| compound | space group | case | method | remark | result |
|---|---|---|---|---|---|
| WFe$_4$Pt$_5$ | P4/mmm | - | r2SCAN with spin–orbit coupling | - | magnetocrystalline anisotropy constant 8.39 MJ/m³; magnetocrystalline anisotropy (MCA) 1.9 meV per magnetic atom |
| SrCu(SeO3)2 | C2/c | - | DFT (r2SCAN) | - | root-mean-square displacement of Sr along one axis at 298 K 0.103 angstrom; root-mean-square displacement of Cu along one axis at 298 K 0.101 angstrom; root-mean-square displacement of Se along one axis at 298 K 0.098 angstrom; root-mean-square displacement of O along one axis at 298 K 0.121 angstrom |
| Y$_2$Pd$_3$PtGe$_4$ | P$\bar{4}$m2 | - | DFT (r2SCAN) | - | platinum electric field gradient (V$_{zz}$) -5.45 ×10²¹ V/m²; quadrupole asymmetry parameter for platinum 0.00 |
| HgRuCl6 | C2/m | - | r2SCAN with spin–orbit coupling | - | magnetocrystalline anisotropy constant 0.14 MJ/m³; magnetocrystalline anisotropy (MCA) 0.17 meV per magnetic atom |
| lanthanum copper oxyselenide (LaCuOSe) | P4/nmm | $\mathrm{Zr_{La}}$, growth conditions giving the lowest defect formation energy | r2SCAN with HSE06 band edges | further charges may be stable | energy of formation for net charge +1 with the electron chemical potential at the VBM 0.08 eV |
| CrCo5Al4 | P4/mmm | - | r2SCAN with spin–orbit coupling | - | magnetocrystalline anisotropy constant -0.060 MJ/m³; magnetocrystalline anisotropy (MCA) -0.014 meV per magnetic atom |
| Be2Sn2AsP3 | C2 | - | DFT (r2SCAN) | - | effective mass of the hole polaron 0.31 m₀ |
| Ba$_6$PdAu | R$\bar{3}$ | Mössbauer hyperfine parameters of 197Au | DFT (r2SCAN) | - | nuclear quadrupole splitting of Au 0.24 mm/s; gold electric field gradient (V$_{zz}$) 2.30 ×10²¹ V/m²; quadrupole asymmetry parameter for gold 0.00 |
| potassium electro-sodalite (K$_4$Al$_3$Si$_3$O$_{12}$) | - | - | hybrid DFT (HSE06) | - | calculated direct band gap 0.91 eV |
| C$_{22}$H$_{30}$MnN$_{12}$O$_8$ | P$\bar{1}$ | - | r2SCAN with spin–orbit coupling | - | magnetocrystalline anisotropy constant 0.0031 MJ/m³; magnetocrystalline anisotropy (MCA) 0.013 meV per magnetic atom |
| Bi$_2$CrSe$_4$Cl | C2/m | - | r2SCAN with spin–orbit coupling | - | magnetocrystalline anisotropy constant 0.18 MJ/m³; magnetocrystalline anisotropy (MCA) 0.22 meV per magnetic atom |
| Ba6SeS4 | Cmcm | - | r2SCAN+rVV10 | - | calculated E$_{gap}$ 0.00 eV |
| La5Ni2Au2 | Cmce | - | DFT (r2SCAN) | - | gold electric field gradient (V$_{zz}$) -13.7 ×10²¹ V/m²; quadrupole asymmetry parameter for gold 0.80 |
| Cr3Rh2Ir3 | Immm | - | r2SCAN with spin–orbit coupling | - | m$_{orb}$(Rh) for M ∥ c 0.023 μ_B; orbital magnetic moment of rhodium with spins along the b axis 0.031 μ_B |
| CoNi2AuN | No. 123 | - | r2SCAN with spin–orbit coupling | - | μ$_{orb}$ of Au (spins ∥ a) 0.010 μ_B |
| Ni$_2$IrSb | P4/mmm | - | DFT (r2SCAN) | - | iridium electric field gradient (V$_{zz}$) -23.0 ×10²¹ V/m²; quadrupole asymmetry parameter for iridium 0.00 |
| LiCa$_3$OsO$_6$ | R$\bar{3}$c | neutral $\mathrm{V_{Ca}}$, calcium-rich environment | DFT (r2SCAN) | ends as Li on Ca's site beside a vacancy of Li | defect formation enthalpy ΔH$_f$ 6.56 eV |
| Ca$_2$AuGe$_3$ | Fmmm | Mössbauer hyperfine parameters of 197Au | DFT (r2SCAN) | - | nuclear quadrupole splitting of Au 2.83 mm/s; gold electric field gradient (V$_{zz}$) 26.7 ×10²¹ V/m²; quadrupole asymmetry parameter for gold 0.02 |
| Na3ZrV2S6 | C2/m | - | r2SCAN with spin–orbit coupling | - | orbital moment of V with magnetisation in the [0.09 0.35 1] direction -0.033 μ_B; orbital moment of V with magnetisation in the [1 0.39 −0.15] direction -0.026 μ_B |
| zinc(II) sulfide (ZnS) | P3m1 | conduction-band electrons | HSE06 with spin–orbit coupling | - | thermopower S with 1e+18 carriers/cm³ at 900 K -431 μV K⁻¹; thermopower S with 1e+19 carriers/cm³ at 900 K -238 μV K⁻¹; thermopower S with 1e+20 carriers/cm³ at 900 K -88 μV K⁻¹ |
| CuZn(OH)$_3$Cl | P2$_1$/m | for T = 300 K | r2SCAN+rVV10 | - | percent of heat-carrying phonon scattering due to four-phonon processes 11; tunnelling contribution as a percentage of thermal conductivity 7 |
| Fe$_5$Pt | P4/mmm | - | DFT (r2SCAN) | - | width of the energy range where the principal components of Re ε differ in sign 0.00 eV |
| Ba$_2$MgGe$_2$O$_7$ | P$\bar{4}$2$_1$m | holes | HSE06 with spin–orbit coupling | The holes are so heavy that they may hop rather than move in bands, which the calculation assumes | peak τ-scaled power factor σS²/τ at 600 K 8.6 ×10¹⁰ W/(m K² s); peak τ-scaled power factor σS²/τ at 900 K 8.6 ×10¹⁰ W/(m K² s) |
| P4/mmm MnPt(110) on Pnma BiF3(101) | - | - | r2SCAN+rVV10 with HSE06 band edges | this method failed a lab check: a barrier's change between two metals on one substrate | electron Schottky barrier 1.38 eV |